1. hexagonal PaPuGa6 intermetallic (space group P-6m2, #187): r2SCAN interband ε2 (3 eV) 20, interband ε2 (5 eV) 12
2. cubic NbMnCoRu intermetallic (space group F-43m, #216): r2SCAN interband ε2 (0.5 eV) 76, interband ε2 (0.75 eV) 39, interband ε2 (1 eV) 34, interband ε2 (1.25 eV) 25, interband ε2 (1.5 eV) 25, interband ε2 (2 eV) 29
3. SrRh6Ga12 (space group R-3m): r2SCAN interband ε2 (0.5 eV) 70, interband ε2 (0.75 eV) 48, interband ε2 (1 eV) 30, interband ε2 (1.25 eV) 24, interband ε2 (1.5 eV) 21, interband ε2 (2 eV) 19
4. orthorhombic ordered BaGe1.5Si0.5 (space group Fmmm, #69): r2SCAN interband ε2 (3 eV) 9.4, interband ε2 (5 eV) 6.5
5. monoclinic Ca8Ag2Au intermetallic (space group C2/m, #12): r2SCAN interband ε2 (3 eV) 1.8, interband ε2 (5 eV) 2.7
6. tetragonal YTa2Ru2 intermetallic (space group I4/mmm, #139): r2SCAN interband ε2 (3 eV) 18, interband ε2 (5 eV) 12
7. monoclinic ZrCu2TeSeS (space group C2/m, #12): r2SCAN interband ε2 (0.5 eV) 0.45, interband ε2 (0.75 eV) 0.93, interband ε2 (1 eV) 1.9, interband ε2 (1.25 eV) 2.6, interband ε2 (1.5 eV) 6.0, interband ε2 (2 eV) 13
8. Ag2AsSe2S (space group Cmc21): r²SCAN+rVV10 interband ε2 (0.5 eV) 5.2, interband ε2 (0.75 eV) 5.9, interband ε2 (1 eV) 7.2, interband ε2 (1.25 eV) 7.2, interband ε2 (1.5 eV) 4.2, interband ε2 (2 eV) 1.6
9. tetragonal LaMg2Pd9 intermetallic (space group P4/mmm, #123): r2SCAN interband ε2 (3 eV) 12, interband ε2 (5 eV) 7.7
10. orthorhombic SrAuGa3 intermetallic (space group Cmcm, #63): r2SCAN interband ε2 (3 eV) 13, interband ε2 (5 eV) 5.5
11. monoclinic zirconium cobalt silicide (Zr2Co2Si) (space group C2/c, #15): r2SCAN interband ε2 (3 eV) 15, interband ε2 (5 eV) 11
12. Ca2Pt2ZnSn3 (space group Cm): r2SCAN interband ε2 (0.5 eV) 41, interband ε2 (0.75 eV) 36, interband ε2 (1 eV) 27, interband ε2 (1.25 eV) 22, interband ε2 (1.5 eV) 20, interband ε2 (2 eV) 18
13. monoclinic Au2Zn8Sn intermetallic (space group C2/m, #12): r2SCAN interband ε2 (0.5 eV) 181, interband ε2 (0.75 eV) 104, interband ε2 (1 eV) 63, interband ε2 (1.25 eV) 41, interband ε2 (1.5 eV) 30, interband ε2 (2 eV) 14
14. tetragonal CaLaMg2 intermetallic (space group P4/mmm, #123): r2SCAN interband ε2 (0.5 eV) 57, interband ε2 (0.75 eV) 39, interband ε2 (1 eV) 29, interband ε2 (1.25 eV) 23, interband ε2 (1.5 eV) 21, interband ε2 (2 eV) 14
15. tetragonal ordered AuIn0.5Ga0.5Se2 (space group I-4, #82): r²SCAN+rVV10 interband ε2 (0.5 eV) 4.4, interband ε2 (0.75 eV) 4.2, interband ε2 (1 eV) 4.1, interband ε2 (1.25 eV) 4.4, interband ε2 (1.5 eV) 5.1, interband ε2 (2 eV) 9.2
16. orthorhombic rhodium palladium germanide (RhPdGe) (space group Pnma, #62): r2SCAN interband ε2 (0.5 eV) 40, interband ε2 (0.75 eV) 48, interband ε2 (1 eV) 38, interband ε2 (1.25 eV) 27, interband ε2 (1.5 eV) 23, interband ε2 (2 eV) 21
17. orthorhombic ordered LaGa2.5Al1.5 (space group Ibam, #72): r2SCAN interband ε2 (0.5 eV) 84, interband ε2 (0.75 eV) 66, interband ε2 (1 eV) 51, interband ε2 (1.25 eV) 43, interband ε2 (1.5 eV) 38, interband ε2 (2 eV) 28
18. orthorhombic WNi2 intermetallic (space group Immm, #71): r2SCAN interband ε2 (0.5 eV) 31, interband ε2 (0.75 eV) 26, interband ε2 (1 eV) 30, interband ε2 (1.25 eV) 38, interband ε2 (1.5 eV) 36, interband ε2 (2 eV) 30
19. rhombohedral Mg3AuZn8 intermetallic (space group R3m, #160): r2SCAN interband ε2 (0.5 eV) 101, interband ε2 (0.75 eV) 63, interband ε2 (1 eV) 73, interband ε2 (1.25 eV) 50, interband ε2 (1.5 eV) 53, interband ε2 (2 eV) 39
20. orthorhombic yttrium silver germanide (Y3Ag4Ge4) (space group Immm, #71): r2SCAN interband ε2 (0.5 eV) 36, interband ε2 (0.75 eV) 20, interband ε2 (1 eV) 14, interband ε2 (1.25 eV) 15, interband ε2 (1.5 eV) 16, interband ε2 (2 eV) 18
21. tetragonal Ta5Ga3 intermetallic (space group I4/mcm, #140): r2SCAN interband ε2 (3 eV) 15, interband ε2 (5 eV) 12
22. MgFe3Rh4 (space group R-3m): r2SCAN interband ε2 (0.5 eV) 13, interband ε2 (0.75 eV) 12, interband ε2 (1 eV) 21, interband ε2 (1.25 eV) 31, interband ε2 (1.5 eV) 37, interband ε2 (2 eV) 30
23. tetragonal CaPdAuGa2 intermetallic (space group I-4m2, #119): r2SCAN interband ε2 (0.5 eV) 85, interband ε2 (0.75 eV) 36, interband ε2 (1 eV) 38, interband ε2 (1.25 eV) 24, interband ε2 (1.5 eV) 14, interband ε2 (2 eV) 9.9
24. monoclinic Hf6C5O (space group C2/m, #12): r2SCAN interband ε2 (0.5 eV) 22, interband ε2 (0.75 eV) 12, interband ε2 (1 eV) 6.4, interband ε2 (1.25 eV) 4.4, interband ε2 (1.5 eV) 5.7, interband ε2 (2 eV) 6.3